Computed values

Task: estimate the HLE17 result for trigonal ordered HfS₀.₂Se₁.₈ (space group #156).
Answer: m_e* 0.59 m_0

Task: estimate the r2SCAN+SOC result for tetragonal ZrAu₆Al (space group #123).
Answer: D(E) averaged from about 0.2 eV below to about 0.2 eV above E_F 0.552 states/eV per atom